First-principles data

Formula; Method; Remark; Average distance between bonded atoms [Å]; E_form [eV per atom]
amorphous Si₀.₆₈Ca₀.₂B₀.₁₂O₀.₅₃₅N₀.₈₀₃; r2SCAN+rVV10; a learned potential made the glass; 1.905; -1.85
amorphous 66.7SiO₂·16.7B₂O₃·16.7K₂O; r2SCAN+rVV10; a learned potential made the glass; 2.061; -2.76
amorphous 71SiO₂·19.4K₂O·9.7B₂O₃; r2SCAN+rVV10; a learned potential made the glass; 2.141; -2.77